First-principles data

[PBEsol] tetragonal Rb2TeBr4I2 [I4/m]: B0 = 11 GPa
[r2SCAN+rVV10] cubic Ni6BSn2 (111) [Fm-3m], film thickness 8.7 Å: γ_surf = 1.64 J m-2
[r²SCAN] tetragonal Sn4Au3Ba2Ge [P-4m2], neutral missing tin atom (site 2 of 3), cell size N_atoms = 30: average outward displacement of the defect's nearest neighbors = 0.108 angstrom, maximum atomic displacement in the host lattice = 0.135 angstrom
[PBEsol] SnGe3 [R3m], (11-20) surface, 4.2 Å film, hydrogen-capped: E_vac − E_CBM = 3.29 eV
[TM] Pb4CdS5 [I4/m] (remark: doubtful: it includes the strain energy of another functional's geometry): formation energy = -0.59 eV/atom
[HSE06] tetragonal AlZn4Sc5 [P4/mmm] (remark: doubtful: it includes the strain energy of another functional's geometry): formation energy = -0.43 eV/atom
[rev-vdW-DF2] orthorhombic In2S3 [Pbam], sheet, 2-layer-thick film: computed Eg (direct) = 1.540 eV [experiment: bulk In2S3 (β, tetragonal, spinel type, I41/amd): smallest direct gap = 2.03 eV]
[optB88-vdW] rutile-type IrO2, platinum-on-iridium substitution, 1 out of 8 (remark: doubtful: it includes the strain energy of another functional's geometry): substitution energy E_sub = 1.29 eV
[HSE06] LaTaN2O [Pmc21], (110) surface, 9.9 Å film: avg. NN distance rNN = 2.006 angstrom, extent of the slab's atomic coordinates along the surface normal = 10.47 angstrom, shortest interatomic distance = 1.819 angstrom
[PBEsol] rhombohedral Na5H4F [R-3m], neutral missing hydrogen atom (site 2 of 2), 40-atom supercell, referenced to the pure elements: ΔEf = 1.17 eV
[PET-OMat-S (machine-learned potential)] orthorhombic InMg2SbN4 [Pmn2_1], germanium-on-antimony substitution, 1 out of 4: substitution energy E_sub = -0.27 eV
[LDA] B2 AlNi [Pm-3m]: N(E) within ~0.4 eV of EF = 0.440 states/eV per atom